r²SCAN gives an O atom (bonded to 2 In and 1 Zn at 1.92 to 2.15 Å) in amorphous In-Ga-Zn oxide (In:Ga:Zn = 5:1:6) (defect-free, quenched sample 5) (remark: such values missed their lab check; a learned potential made the glass) a ¹⁷O quadrupole coupling constant (C_Q) of 4.93 MHz and a η (EFG) of 0.58. HSE06 on r2SCAN geometries predicts that an O atom (neighbours Zn at 2.09 Å (which has 4 O), In at 2.19 Å (5 O), In at 2.25 Å (5 O), In at 2.31 Å (4 O); 2.42 Å from the defect) at an O vacancy holding one H (charge -1; as H on metal; the missing O was bonded to 2 In and 2 Zn; nearest metals Zn at 1.8 Å, Zn at 1.9 Å, In at 2.1 Å, In at 2.6 Å and Zn at 3.7 Å) in amorphous 3:1:1 indium-gallium-zinc oxide (remark: such values missed their lab check; a learned potential made the glass; it may ionize in a larger cell; metals trap two of the electrons, and in HSE06 such forms are almost never as stable as charge +1) has a ¹⁷O quadrupole coupling constant (C_Q) of -1.35 MHz and a η (EFG) of 0.71. r²SCAN predicts that an O atom (bonded to 3 In and 1 Ga at 1.85 to 2.26 Å) in amorphous In-Ga oxide (In:Ga = 1:5) (defect-free, quenched sample 3) (remark: such values missed their lab check; a learned potential made the glass) has a ¹⁷O quadrupole coupling constant (C_Q) of -1.68 MHz and a η (EFG) of 0.53. LAK on r2SCAN geometries predicts that an O atom (neighbours Ga at 1.82 Å (which has 4 O), Ga at 1.90 Å (5 O), Ga at 1.96 Å (5 O); 2.24 Å from the defect) at an O vacancy holding one H (charge +1; as H on metal; the missing O was bonded to 1 In and 3 Ga; nearest metals Ga at 1.9 Å, Ga at 2.1 Å, Ga at 2.5 Å, In at 2.5 Å and Ga at 3.2 Å) in amorphous 1:4:1 indium-gallium-zinc oxide (remark: such values missed their lab check; a learned potential made the glass) has a ¹⁷O quadrupole coupling constant (C_Q) of 4.34 MHz and a η (EFG) of 0.55. r²SCAN gives an O atom (bonded to 2 In and 2 Ga; to 2 In and 1 Ga without the defect; 3.27 Å from the defect) at interstitial H (charge -1; as H on metal; nearest metals Ga at 1.7 Å, In at 1.9 Å, Ga at 3.0 Å, Ga at 3.3 Å and In at 3.3 Å) in a-InGaO (In:Ga = 1:2) (remark: such values missed their lab check; a learned potential made the glass; usually not the lowest form at this charge) a ¹⁷O quadrupole coupling constant (C_Q) of 3.05 MHz and a η (EFG) of 0.64. HSE06 on r2SCAN geometries gives an O atom (bonded to 3 Ga at 1.78 to 2.09 Å) in amorphous Ga-Zn oxide (Ga:Zn = 5:1) (defect-free, quenched sample 3) (remark: such values missed their lab check; a learned potential made the glass) a ¹⁷O quadrupole coupling constant (C_Q) of 6.03 MHz. LAK on r2SCAN geometries predicts that an O atom (bonded to 1 In, 1 Ga and 1 Zn; 2.47 Å from the defect) at an O vacancy holding two H (charge 0; as two H on metals; the missing O was bonded to 2 Ga and 1 Zn; nearest metals Zn at 1.7 Å, Ga at 1.9 Å, Ga at 2.1 Å, Ga at 3.1 Å and Zn at 3.3 Å) in amorphous 1:2:1 indium-gallium-zinc oxide (remark: such values missed their lab check; a learned potential made the glass) has a ¹⁷O quadrupole coupling constant (C_Q) of 5.12 MHz. HSE06 on r2SCAN geometries gives an O atom (bonded to 4 Zn; 2.97 Å from the defect) at an O vacancy holding one H (charge +1; as H on metal; the missing O was bonded to 4 Zn; nearest metals Zn at 1.9 Å, Zn at 2.0 Å, Zn at 2.1 Å, Zn at 2.7 Å and Zn at 3.4 Å) in a-InZnO (In:Zn = 1:3) (remark: such values missed their lab check; a learned potential made the glass) a ¹⁷O quadrupole coupling constant (C_Q) of -2.79 MHz. HSE06 on r2SCAN geometries gives an O atom (bonded to 3 In and 1 Ga; 3.13 Å from the defect) at an O vacancy holding one H (charge +1; as H on metal; the missing O was bonded to 1 In and 2 Ga; nearest metals Ga at 1.9 Å, Ga at 2.5 Å, In at 2.6 Å, In at 2.9 Å and Ga at 3.6 Å) in amorphous In-Ga oxide (In:Ga = 2:1) (remark: such values missed their lab check; a learned potential made the glass) a ¹⁷O quadrupole coupling constant (C_Q) of -1.75 MHz. LAK on r2SCAN geometries predicts that an O atom (bonded to 1 In, 1 Ga and 1 Zn; 1.48 Å from the defect) at interstitial H (charge -1; as a hydroxyl; nearest metals Ga at 2.3 Å, Zn at 2.6 Å, In at 2.7 Å, Ga at 2.7 Å and Ga at 3.0 Å) in amorphous In-Ga-Zn oxide (In:Ga:Zn = 3:2:1) (remark: such values missed their lab check; a learned potential made the glass; it may ionize in a larger cell; metals trap two of the electrons, and in HSE06 such forms are almost never as stable as charge +1; the sign means little, as η is near 1) has a ¹⁷O quadrupole coupling constant (C_Q) of 2.63 MHz. r²SCAN gives an O atom (bonded to 4 In; 3.47 Å from the defect) at interstitial H (charge -1; as a hydroxyl; nearest metals In at 2.6 Å, In at 2.6 Å, In at 2.9 Å, In at 3.2 Å and In at 3.5 Å) in a-InGaO (In:Ga = 3:1) (remark: such values missed their lab check; a learned potential made the glass; metals trap two of the electrons, and in HSE06 such forms are almost never as stable as charge +1) a ¹⁷O quadrupole coupling constant (C_Q) of -2.27 MHz and a η (EFG) of 0.45. HSE06 on r2SCAN geometries gives an O atom (bonded to 2 In and 1 Zn at 2.01 to 2.10 Å) in a-InZnO (In:Zn = 2:1) (defect-free, quenched sample 4) (remark: such values missed their lab check; a learned potential made the glass) a ¹⁷O quadrupole coupling constant (C_Q) of 5.45 MHz. HSE06 on r2SCAN geometries predicts that an O atom (bonded to 2 In and 1 Zn; 3.80 Å from the defect) at an O vacancy holding two H (charge +2; as one H on metal and a hydroxyl; the missing O was bonded to 4 In; nearest metals In at 2.1 Å, In at 2.3 Å, In at 2.5 Å, In at 2.6 Å and Ga at 3.3 Å) in amorphous In-Ga-Zn oxide (In:Ga:Zn = 4:1:1) (remark: such values missed their lab check; a learned potential made the glass) has a ¹⁷O quadrupole coupling constant (C_Q) of 4.10 MHz. HSE06 on r2SCAN geometries gives an O atom (bonded to 1 In, 1 Ga and 1 Zn; to 1 In, 1 Ga and 2 Zn without the defect; 3.72 Å from the defect) at interstitial H (charge +1; as a hydroxyl; nearest metals Zn at 2.3 Å, Zn at 2.5 Å, Ga at 2.7 Å, Ga at 3.0 Å and In at 3.0 Å) in a-InGaZnO4 obtained at a quenching rate of 270 K ps⁻¹ (remark: such values missed their lab check; a learned potential made the glass) a ¹⁷O quadrupole coupling constant (C_Q) of 3.56 MHz. HSE06 on r2SCAN geometries predicts that an O atom (bonded to 4 Zn at 1.91 to 2.04 Å) in amorphous Ga-Zn oxide (Ga:Zn = 1:5) (defect-free, quenched sample 4) (remark: such values missed their lab check; a learned potential made the glass) has a ¹⁷O quadrupole coupling constant (C_Q) of -2.89 MHz. HSE06 on r2SCAN geometries gives an O atom (bonded to 3 Ga and 1 Zn at 1.83 to 2.20 Å) in amorphous Ga-Zn oxide (Ga:Zn = 1:1) (defect-free, quenched sample 6) (remark: such values missed their lab check; a learned potential made the glass) a ¹⁷O quadrupole coupling constant (C_Q) of -3.20 MHz.